Simulation summary

compound  space group  system  theory  remark  result
reaction SiH₃N(CH₃)₂* → N(CH₃)₂* + SiH₃* on Si-terminated C54-TiSi₂(111) precovered with 8.8 CH₃ per nm²  -  in-plane cell area 1.36 nm²  optB88-vdW//rev-vdW-DF2  the same calculation in rev-vdW-DF2 missed its lab check on clean surfaces' barriers; the surface itself rearranges; an adsorbed state may be short-lived; it may split as it lands; the barrier may be far too high, as the path may not begin at the reactant's lowest pose; the layer rearranges into a higher form than its reference, and a lower one may exist; may include a further rebuilding of the surface; the barrier may be far too high, as the top wasn't joined to the reactant; no saddle, as the path falls straight to the products  energy of the proposed path's top above the adsorbed reactant 2.44 eV
Ru(0001) with 0.25 ML of O in hcp hollows, (2×2)  -  band of the antisymmetric deformation of CH3 bonded to Al and Ru (the higher in wavenumber of 2 such; one mode per cell) at the reacting site after the step AlMe3 → AlMe2* + Me*, in-plane cell area of 1.0 nm²  r²SCAN+rVV10  such values missed their lab check in r2SCAN+rVV10; the product may have lower forms  harmonic wavenumber 1400 cm-1; harmonic wavenumber with D in place of H 1020 cm-1
clean iridium (111) surface  -  ordered monolayer of the alcohol C4H10O (R-OH → RO* + ½ H2, R = butyl), 1-molecule cell, 3.93 molecules/nm²  optB88-vdW on rev-vdW-DF2 geometries  not checked against measurements; a thicker slab probably binds a little more strongly  reaction energy per molecule (from the uncoated surface and the gas, negative if favourable) -0.44 eV
clean (1̄11)-oriented monoclinic ZrO₂ surface  -  surface Zr atom (bonded to 6 O, and to N of the adsorbate; 1.1 Å below the adsorbate-free surface's top heavy atom) beside intact adsorbed HNMe2, surface coverage 0.75 nm⁻²  PBEsol ΔSCF on r²SCAN+rVV10 geometries  its lab check passed, but had no case like this; less sure for a transition metal in a compound  core-level Zr 3d5/2 binding-energy shift (relative to the substrate's own line) 0.08 eV
H/4H-SiC(112̄0) at 22.4 H per nm², starting from the bare surface  -  removal of one surface atom as CH4(g), surface area of 1.07 nm² per cell  HSE06//r²SCAN+rVV10  not checked against measurements; a rebuilt layer, which a real surface needn't reach; an upper bound  removal energy (at the easiest site found, with any ligands taken from the surface) 2.94 eV
ordered Hf₀.₅Zr₀.₅O₂  Pc  nitrogen replacing oxygen next to lanthanum replacing hafnium, polar orthorhombic phase, Hf and Zr in alternate (001) planes, charge +1, spin 1/2, on the O site with 2 Hf and 2 Zr at a mean 2.19 Å, about C1 symmetry, nucleus: Hf with 6 O at 1.97 to 2.27 Å and 1 N at 2.15 Å, 2.15 Å from the atom with the most spin  PBEsol on HSE06 geometries  this charge is never the stable one  net spin on the atom (in its Voronoi cell) -0.004 electrons
Al1 N1  -  antimony replacing nitrogen, charge +1, spin 1/2, about C3v symmetry, nucleus: Sb with 4 Al at 2.39 to 2.55 Å, part of the defect and with the most spin  r²SCAN on HSE06 geometries  the isotropic part lacks core polarization; in a test radical the isotropic part was over 25% off the all-electron value  isotropic ¹²¹Sb hyperfine coupling a 14.8 MHz; axial ¹²¹Sb hyperfine coupling b (A∥ = a + 2b) 435 MHz
MoOCl₃ on the (110) surface of molybdenum precovered with 10.7 silicon atoms per nm²  -  in-plane cell area 1.12 nm²  optB88-vdW//rev-vdW-DF2  the same calculation in rev-vdW-DF2 missed its lab check on clean surfaces; the surface itself rearranges  adsorption energy (negative if bound) -2.39 eV
fluorinated monoclinic HfO₂(001) surface with 7.6 bridging F atoms per nm²  -  N atom (bonded to 2 C, and to Hf of the surface) of intact adsorbed pyridine, surface coverage 0.95 nm⁻²  r²SCAN ΔSCF on r²SCAN+rVV10 geometries  its lab check passed, but had no case like this; one of several forms of this termination; the surface is metastable, as it has a lower form  core-level N 1s binding energy (from the vacuum level of the adsorbate-free surface, calibrated to one measured line) 405.57 eV
dissociation of adsorbed Ti(N(CH₃)₂)4 into adsorbed Ti(N(CH₃)₂)3 and adsorbed N(CH₃)₂ on Ti₅Si₃(0001) with Si/Ti termination  -  -  rev-vdW-DF2  the program warned about an electronic state  Ti-N distance in the transition state (breaking bond) 2.80 Å; magnitude of the transition state's imaginary frequency (rigid slab) 89 cm-1; net Bader charge on the adsorbate in the transition state -0.62 e; zero-point correction to the forward barrier -0.12 eV
gaseous ReBr4  -  name: rhenium tetrabromide  binary-encounter-Bethe (BEB) theory on G0W0 levels//ωB97X-D3(BJ)  not checked against measurements  peak total electron-impact ionization cross section 22.7 Å²; electron energy at the peak of the ionization cross section 62 eV
β-Ga₂O₃  -  nitrogen replacing oxygen next to lithium replacing gallium, charge 0, spin 1/2, on the O site with 3 Ga at a mean 1.91 Å and the Ga site with 6 O at a mean 2.00 Å, about C1 symmetry, nucleus: Ga with 5 O at 1.94 to 2.03 Å and 1 N at 2.11 Å, 2.11 Å from the atom with the most spin  PBEsol on HSE06 geometries  the isotropic part lacks core polarization  isotropic ⁶⁹Ga hyperfine coupling a -50.2 MHz; axial ⁶⁹Ga hyperfine coupling b (A∥ = a + 2b) 1.36 MHz